- trigonal As1 Ca2 Cl1 in P3m1, biaxial ε_∥ = +1.5%, (0001) plane: HSE06@PBE calculated direct band gap 2.456 eV
- hexagonal titanium monocarbide (TiC) in P63mc: BLYP calculated direct band gap 0.521 eV
- tetragonal platinum monosulfide (PtS) in P42/mmc: rev-vdW-DF2 calculated direct band gap 0.148 eV [experiment: optical gap = 0.8 eV (300 K, direct)]
- Li2ScBiS4 in C2/m: GW (G₀W₀@PBE) calculated direct band gap 3.233 eV
- cubic Mn2 O7 Ta2 in Fd-3m, NM calculation: hybrid DFT (HSE06) calculated direct band gap 0.153 eV
- hexagonal stannic oxide (SnO2) in P6422: DFT-PBEsol calculated direct band gap 1.994 eV [experiment: SnO2 (tetragonal, P42/mnm): band gap = 3.6 eV]
- fluorite-type BaBr2 in Fm-3m: GW (G₀W₀@PBE) calculated direct band gap 6.840 eV
- rhombohedral ordered Mg0.5Cd0.25Zn0.25O in R-3m: RPBE calculated direct band gap 1.650 eV